## bare Rh(111), surface Rh atom (bonded to 9 Rh, and to C and Al of the adsorbate; 0.2 Å above the adsorbate-free surface's top heavy atom) beside reacted AlHMe2 (split into C2H6Al (on Rh) and H (on Rh)), coverage 1.01 per nm²
r2SCAN ΔSCF on r2SCAN+rVV10 geometries results
remark: its lab check passed, but had no case like this; other products may be lower
Rh 3d5/2 core-electron binding energy (CEBE) from E_F on a scale anchored to one measured line: 307.22 eV
ΔBE(Rh 3d5/2) vs. the substrate peak: 0.00 eV
Rh 3d5/2 BE shift from the substrate line (initial-state part only): -0.31 eV
screening component of the substrate-referenced rhodium 3d5/2 binding-energy shift: 0.31 eV